Computed values

Q: What does optB88-vdW//rev-vdW-DF2 give for the reaction Ru(cymene)(tmm)(g) + 2 (CH3)3CNH2(g) → Ru(s) + 10 C2H4(g) + 2 HCN(g) (cymene: p-cymene, tmm: trimethylenemethane) (remark: this method missed its lab check, putting depositions too far uphill)?
A: The electronic reaction energy is 9.83 eV, the reaction free energy with each gas at 1 bar (200 °C) is 1.78 eV, the reaction free energy with each gas at 1 bar (300 °C) is 0.30 eV and the reaction free energy with each gas at 1 bar (400 °C) is -1.17 eV.

Q: What does optB88-vdW//rev-vdW-DF2 give for the reaction MoBr4(g) + N2H4(g) → Mo(s) + N2(g) + 4 HBr(g) (remark: this method missed its lab check, putting depositions too far uphill)?
A: The electronic reaction energy is 0.83 eV, the reaction free energy with each gas at 1 bar (200 °C) is -1.49 eV, the reaction free energy with each gas at 1 bar (300 °C) is -1.86 eV and the reaction free energy with each gas at 1 bar (400 °C) is -2.24 eV.

Q: What does RPBE//rev-vdW-DF2 give for the reaction RhCp(CO)2(g) + 5/4 O2(g) → Rh(s) + 3/4 CpH(g) + CO2(g) + 9/4 CO(g) + 1/4 H2O(g) (remark: this method missed its lab check, putting depositions too far uphill)?
A: The electronic reaction energy is -3.48 eV, the reaction free energy with each gas at 1 bar (200 °C) is -4.90 eV, the reaction free energy with each gas at 1 bar (300 °C) is -5.18 eV and the reaction free energy with each gas at 1 bar (400 °C) is -5.45 eV.

Task: estimate the optB88-vdW//rev-vdW-DF2 result for the reaction Ir(CH2CHCH2)3(g) + 21/2 H2(g) → Ir(s) + 9 CH4(g) (remark: this method missed its lab check, putting depositions too far uphill).
Answer: electronic reaction energy -10.69 eV, reaction free energy with each gas at 1 bar (200 °C) -8.23 eV, reaction free energy with each gas at 1 bar (300 °C) -8.03 eV and reaction free energy with each gas at 1 bar (400 °C) -7.80 eV

Task: estimate the r2SCAN+rVV10//rev-vdW-DF2 result for the reaction Cu(hfac)(vtms)(g) + 3 Al(CH3CH(CH2)CH3)3(g) → CuAl2(s) + Al(CH3CH(CH2)CH3)2(hfac)(g) + vtms(g) + 7/2 CH3CH(CH3)CH3(g) + 7/2 CH3C(CH2)CH3(g) (hfac: hexafluoroacetylacetonate, vtms: vinyltrimethylsilane, SiC5H12) (remark: this method missed its lab check, putting depositions too far uphill).
Answer: electronic reaction energy -2.48 eV, reaction free energy with each gas at 1 bar (200 °C) -6.23 eV, reaction free energy with each gas at 1 bar (300 °C) -6.97 eV and reaction free energy with each gas at 1 bar (400 °C) -7.70 eV